{"formula": "Fe3TiO6", "sg": "R3", "case": "(0001) in-plane biaxial strain of +2%", "xc": "PBE+U", "maximum local spin moment [Bohr magnetons]": 4.225}
{"formula": "NiCrCa3O6", "sg": "C2/c", "xc": "PBE+U", "maximum local spin moment [Bohr magnetons]": 2.920}